Calculated properties

| Formula | Space group | experimental value | Method | Result |
|---|---|---|---|---|
| HfWCN | #156 | - | PET-OMAD-S (machine-learned potential) | stiffness matrix element C44 137.2 GPa; νH 0.249; longitudinal wave velocity of the polycrystalline aggregate 5.945 km s⁻¹; isotropic aggregate VS 3.437 km s⁻¹; Debye temperature from elastic wave velocities 510.0 K |
| magnesium tin nitride | #166 | - | PET-OMat-S (machine-learned potential) | stiffness matrix element C44 89.94 GPa; νH 0.206; longitudinal wave velocity of the polycrystalline aggregate 6.921 km s⁻¹; isotropic aggregate VS 4.213 km s⁻¹; Debye temperature from elastic wave velocities 612.9 K |
| cubic boron arsenide | - | C44 149 GPa (cubic, single crystal, 298 K), Poisson's ratio 0.22 (cubic), microindentation hardness 19 GPa (sphalerite, approximate value), Debye temperature 800 K (zincblende) | PBEsol | stiffness matrix element C44 150.0 GPa; νH 0.148; hardness (Vickers, empirical estimate) 19.48 GPa; longitudinal wave velocity of the polycrystalline aggregate 7.713 km s⁻¹; isotropic aggregate VS 4.957 km s⁻¹; Debye temperature from elastic wave velocities 679.7 K |
| AgZnPS4 | #82 | - | PET-OMat-S+D3(BJ) (machine-learned potential) | stiffness matrix element C44 19.64 GPa; νH 0.341; longitudinal wave velocity of the polycrystalline aggregate 3.973 km s⁻¹; isotropic aggregate VS 1.952 km s⁻¹; Debye temperature from elastic wave velocities 234.9 K |